Calculated properties

- PbSnBr$_6$ (P312): rev-vdW-DF2 volume 36 Å³/atom
- MnFePdNi (P3m1): MACE-MPA-0 (machine-learned potential) bulk modulus 115 GPa
- LuCu$_2$Li (Fm$\bar{3}$m): PBE+D3(BJ) formation energy -0.1 eV/atom
- ScGe$_2$SbTe$_5$ (P3m1), -1% biaxial strain in the (0001) plane: rev-vdW-DF2 lattice constant a 4.173 Å, lattice constant c 17.19 Å, density 6.087 g/cm³, mean distance to the nearest neighbour 2.922 Å, shortest distance from Sb to its first shell of neighbours 2.966 Å, longest distance from Sb to its first shell of neighbours 3.256 Å
- BaCaZr$_2$O$_6$ (I$\bar{4}$2m): DFT-LDA electron effective mass 1.00 m_e
- 3R-WS$_2$, +1% uniaxial strain along [0001]: HSE06@PBE computed band gap 1.4 eV [experiment: unstrained WS2 (3R, R3m): optical gap 2.07 eV]
- ZrSSe, isolated sheet, +0.5% biaxial strain in its plane: optB86b-vdW (remark: doubtful) electron affinity 5.3 eV
- Cd4SSeTe2 (Pm): DFT (PBEsol) shortest distance from Cd to its first shell of neighbours 2.525 Å, longest distance from Cd to its first shell of neighbours 2.817 Å
- CaLa$_2$HfO$_6$ (P2$_1$/c): DFT (PBE) formation energy -3.4 eV/atom
- Hf$_2$SnS$_3$Se$_3$, isolated sheet: DFT (PBEsol) electron effective mass 0.37 m_e
- ordered Ga$_{0.5}$Al$_{0.5}$N (R3m), at 0.5 GPa: SevenNet-l3i5 (machine-learned potential) volume 11 Å³/atom
- Na2Hf3Cl8 (R3m), +3% biaxial strain in the (11-20) plane: r2SCAN meta-GGA strain normal to the (11-20) plane -1.556 %
- KPb$_2$ (Fd$\bar{3}$m): DFT (PBE) (remark: without LO-TO splitting) highest zone-center phonon 96 cm-1
- AgCuI$_2$ (P3m1): SevenNet-l3i5+D3(BJ) (machine-learned potential) (remark: without LO-TO splitting) highest zone-center phonon 147 cm-1
- ordered ZnS$_{0.5}$Te$_{0.5}$ (P3m1), P3m1 order with 38% unlike pairs: PET-MAD-S 1.6 (machine-learned potential) energy relative to the P3m1 order with 25% unlike pairs 1.420 meV/atom
- Hf$_5$ZrN$_6$ (P$\bar{6}$2m), +2.25% uniaxial strain along [0001], other dimensions held: DFT (PBE) computed band gap 0.0 eV
- Sn$_2$OF$_2$ (C2/m), -2.25% uniaxial strain along [001]: rev-vdW-DF2 longest distance from O to its first shell of neighbours 2.124 Å, mean transverse strain 0.930 %
- CuAl2O2S2 (Imma): DFT (PBEsol) density of states within about 0.4 eV of the Fermi level 0.273 states/eV per atom
- Sn$_2$ZrTiO$_6$ (P4mm): LAK computed smallest direct gap 2.394 eV
- BaCo$_9$P$_5$ (P6$_3$/mmc): DFT (PBE) magnetic moment 0.0 μB/atom
- TaMoRu2Co2 (#44): DFT (PBEsol) (remark: doubtful) largest spin moment on one atom 0.302 μB
- BaCaPb$_2$O$_6$ (P4/mmm): DFT (PBEsol) lowest optical phonon at the zone centre (negative if imaginary) -205.1 cm⁻¹
- Ge$_2$Bi$_2$Te$_5$ (Cm), +2% biaxial strain in the (010) plane: PET-OMAD-S (machine-learned potential) volume 32 Å³/atom
- ordered Ta$_{0.5}$Nb$_{0.5}$P (Imm2): r2SCAN meta-GGA formation energy -1.1 eV/atom